Calculations on Pd₆MnNiS₈ (P2/m) (+1% uniaxial strain along [100]) with optB88-vdW yield a net spin moment of 0.23 Bohr magnetons per atom.
With DFT (r2SCAN), we obtain for Ti3GeN2 (P63/mmc) (-2.25% biaxial strain in the (11-20) plane, other dimensions held) a calculated band gap of 0.00 eV.